At the MACE-MPA-0 (machine-learned potential) level, Zr2Cu2GaAl (P-6m2, No. 187) shows a volume of 16.7 Å³ per atom.
According to MACE-MPA-0 (machine-learned potential), Ta2NbNi (P4/mmm, No. 123) has a bulk modulus of 199 GPa.
According to AM05, TaNiCuSi2 (I-4m2, No. 119) has a volume of 12.8 Å³ per atom.
At the MACE-MPA-0 (machine-learned potential) level, Ta2VPt (P4/mmm, No. 123) shows a formation energy of -0.31 eV per atom.